DFT results

crystal & system & method & remark & log₁₀(P_gas/1 bar) at T = 25 °C & log₁₀(P_gas/1 bar) at T = 100 °C & log₁₀(P_gas/1 bar) at T = 400 °C \\
\hline
additional F atom in a-Ir₄₅Ta₅₅ & average over simulation cells, lowest-energy site half occupied, in equilibrium with F₂ treated as an ideal gas & PBEsol on rescaled r²SCAN geometries & not checked against measurements; a site's energy may be too low, if the glass itself settled; a most stable site has a host atom moved to another place, and a lower one may have been missed; the search's rougher settings may have chosen the wrong site or path; a learned potential made the glass & -80.5 & -62.5 & -30.8 \\
additional O atom in a-TiN & averaged over models, preferred site half filled, in equilibrium with ³O₂ as an ideal gas & PBEsol on rescaled r²SCAN geometries & not checked against measurements; the glass itself settled at a site, which makes this unsure; a most stable site has a host atom moved to another place, and a lower one may have been missed; a learned potential made the glass & -155.7 & -122.6 & -63.9 \\